DFT results

As at the N position (next to 2 Ga and 2 In) in AlGa₂In₂N₅ (Cm, #8) (sublattice concentration 1/25) was studied in hybrid DFT (HSE06), where its substitution energy equals 2.41 eV.
Te at the As position in AsIn₄N₂Sb (Pmm2, #25) (sublattice concentration 1/4) was studied in hybrid DFT (HSE06) (remark: doubtful: it includes the strain energy of another functional's geometry), where its substitution energy equals 0.20 eV.
K substituting for Cs in Cs2PtF4Cl2 (I4/mmm) (1 in 8) was studied in DFT-PBEsol, where its substitution energy equals 0.31 eV.
Sb at the Bi position in Bi₂NiO₈Pt (P2/m, #10) (sublattice concentration 1/4) was studied in TM (remark: doubtful: it includes the strain energy of another functional's geometry), where its substitution energy equals -2.17 eV.